{"compound": "silicon (Si)", "space_group": "Fd-3m, cubic", "system": "Fe substituting for Si at the Lomer dislocation, Burgers vector 1/2⟨110⟩, line along ⟨110⟩, glide plane (001), core structure: 5/7 ring, one defect per 15.4 Å of line", "method": "HSE06 on r2SCAN geometries", "remark": "the same calculation in r2SCAN missed its lab check; the crystal between the cell's cores is strongly sheared", "segregation energy to the dislocation with EF at VBM + 0.23 eV, sign chosen so that positive means attraction [eV]": 1.09, "segregation energy to the dislocation with EF at VBM + 0.93 eV, sign chosen so that positive means attraction [eV]": 1.27}